Computed values

Zr2FeIr in Fm-3m
functional: r2SCAN
bulk modulus: 168 GPa

PbRb₂I₂Br₂ in I4/mmm, #139
functional: HSE06
theoretical least direct gap: 2.63 eV
theoretical band gap with spin-orbit coupling: 1.75 eV
theoretical least direct gap with spin-orbit coupling: 1.75 eV

praseodymium orthogallate in Pnma, #62
functional: r2SCAN
electron mass (along a): 0.39 m_e
electron mass (along b): 0.49 m_e
electron mass (along c): 0.56 m_e

lead monotelluride in I4/mmm, #139
functional: r2SCAN+rVV10
mean Bader charge (Pb): 0.70 e
mean Bader charge (Te): -0.70 e

orthorhombic lutetium orthoaluminate
functional: r2SCAN
mean Bader basin volume (Lu): 11.2 Å³
mean Bader basin volume (Al): 3.1 Å³
mean Bader basin volume (O): 11.8 Å³

Ba2CrH6 in Fm-3m
functional: r2SCAN
wavelength (dip in reflectance): 650 nm
reflectance (dip in reflectance): 3 %

Sn₄GaAg₃Ca₂ in P4̄m2, #115
functional: r2SCAN
electrons per atom (filled shells, Sn 5s): 1.5
band centre from the Fermi level (filled shells, Sn 5s): -7.57 eV
electrons per atom (filled shells, Sn 5p): 3.2
band centre from the Fermi level (filled shells, Sn 5p): -2.93 eV

AcMoB₂O₆ in R3̄, #148
functional: r2SCAN+U
mean electron effective mass: 1.50 m_e